First-principles data

AM05 run on TaNi4Cu in F-43m, substitutional Pd impurity at the Ni site, 1/16 substitution finished: mean density of states in a window of roughly ±0.4 eV centred on E_F = 0.714 states/eV per atom
HSE06 run on antiperovskite Ti3AlC, substitutional Nb impurity at the Al site, 14.3% Nb doping finished: mean density of states in a window of roughly ±0.4 eV centred on E_F = 0.419 states/eV per atom
HSE06 run on CaRuP, (100) film, about 12 Å thick (on the ordered crystal's own axes), with Mg for the outermost Ca finished: work function = 4.1 eV
HSE06 run on M'-YTaO4 in P2/c, substitutional Ca impurity at the Y site, 1/4 substitution (remark: doubtful: it includes the strain energy of another functional's geometry) finished: energy of substitution = 5.3 eV
LDA run on Heusler Co2MnGa finished: mean density of states in a window of roughly ±0.4 eV centred on E_F = 0.742 states/eV per atom, spin polarization near E_F = 62.01 %, maximum atom-resolved spin moment = 2.487 Bohr magnetons [experiment: ordered moment = 3 μB (L21, for Mn)]
LDA run on Ba3Mg2Zn in P4/mmm, neutral Zn interstitial, simulation box of 24 atoms finished: mean density of states in a window of roughly ±0.4 eV centred on E_F = 0.817 states/eV per atom
HSE06 run on AuCuSi(110) in F-43m, film 10.1 angstroms in thickness finished: computed electronic band gap = 0.0 eV
PBEsol run on Rh3Al4(0001) in R-3m, film 13.4 angstroms in thickness finished: specific surface energy = 1.6 J m-2